Ce3WN6 (Cmc21) by r2SCAN -> valence-band separation Ev1 − Ev2 0.05 eV
Sr2NbWN5 (Cmc21) by r2SCAN -> valence-band separation Ev1 − Ev2 0.04 eV
half-Heusler TiNiGe (F-43m) by r2SCAN -> valence-band separation Ev1 − Ev2 0.00 eV
LiLaSe2 (R-3m) by r²SCAN+rVV10 -> valence-band separation Ev1 − Ev2 0.24 eV